DFT results

With r2SCAN+rVV10, we obtain for the (001) face of orthorhombic CsAuTe [Pmma] a surface formation energy of 0.18 J m⁻².
Calculations on the (110) surface of Na2Bi4O7 [C2/c] with r2SCAN yield a surface formation energy of 0.24 J m⁻².
Calculations on the (010) face of monoclinic SrLaFeSnO6 [Pc] with r2SCAN+U yield a surface formation energy of 1.24 J m⁻².
With r2SCAN, we obtain for the (20-1) face of monoclinic GaCrO3 [C2/m] a surface formation energy of 1.06 J m⁻².
Calculations on the (001) face of tetragonal AgAl5Se8 [P-42m] with r2SCAN (remark: may be polar) yield a surface formation energy of 0.47 J m⁻².
Calculations on the (100) face of orthorhombic Ba2CdSe3 [Pnma] with r2SCAN+rVV10 yield a surface formation energy of 0.70 J m⁻².
With r2SCAN+rVV10, we obtain for the (20-1) face of thortveitite-type Sc2Ge2O7 a surface formation energy of 1.26 J m⁻².
With r2SCAN+rVV10, we obtain for the (001) face of orthorhombic CaBi2O5 [Pbca] a surface formation energy of 0.88 J m⁻².
Calculations on the (310) face of tetragonal V2B [I4/m] with r2SCAN yield a surface formation energy of 3.76 J m⁻².
With r2SCAN, we obtain for the (110) face of tetragonal Ti4NbCo5 [P4/mmm] a surface formation energy of 2.35 J m⁻².
Calculations on the (100) surface of ZrMnSi2 [Immm] with PBEsol yield a surface formation energy of 2.29 J m⁻².
With r2SCAN+rVV10, we obtain for the (10-2) face of monoclinic Ba4AsSBr2 [P2/m] a surface formation energy of 0.51 J m⁻².